DFT results

| crystal | symmetry | functional | result |
|---|---|---|---|
| Na2MgZnAs2 | P-4m2 | HSE | incompressibility 45 GPa |
| AgScSiSe4 | I-4, no. 82 | MS1 | hole effective mass mh* harmonically averaged over directions 1.700 m_e |